* XA-type Fe2NiAl: DFT-PBEsol density of states within about 0.4 eV of the Fermi level 0.702 states/eV per atom, spin polarisation near the Fermi level -27.13 %, largest spin moment on one atom 2.542 μB, magnetocrystalline anisotropy (positive for an easy axis) 0.000 meV/atom, magnetocrystalline anisotropy per volume (positive for an easy axis) 0.000 MJ/m³, orbital moment of the most magnetic element 0.041 μB